DFT results

cubic perovskite RbPbI$_{3}$; PBE; E$_{f}$: -1.06 eV per atom